DFT results

Compound	Functional	Remark	Result
Ta0.82Zr0.18Ox glass	r2SCAN+rVV10	a learned potential made the glass	specific heat capacity in the harmonic approximation at 100 K 0.133 J/g·K; specific heat capacity in the harmonic approximation at 150 K 0.196 J/g·K; specific heat capacity in the harmonic approximation at 200 K 0.245 J/g·K; specific heat capacity in the harmonic approximation at 250 K 0.281 J/g·K; specific heat capacity in the harmonic approximation at 300 K 0.309 J/g·K; specific heat capacity in the harmonic approximation at 400 K 0.346 J/g·K
silicon aluminum oxynitride glass (Si0.67Al0.33O0.956N0.586)	r2SCAN+rVV10	a learned potential made the glass; this method failed its lab check; its conductivities tend to be low	κAF(100 K) 0.485 W/mK; κAF(150 K) 0.747 W/mK; κAF(200 K) 0.943 W/mK; κAF(250 K) 1.09 W/mK; κAF(400 K) 1.35 W/mK; κAF(500 K) 1.44 W/mK
amorphous Si81Zr19 oxide	r2SCAN+rVV10	a learned potential made the glass; this method failed its lab check; its conductivities tend to be low	Allen–Feldman (AF) thermal conductivity at T = 300 K 0.802 W/mK; 300 K thermal diffusivity 0.454 mm²/s
amorphous Bi61Al32Ge7 oxide	r2SCAN+rVV10	a learned potential made the glass	high-frequency dielectric constant 4.36; static dielectric constant ε0 20.6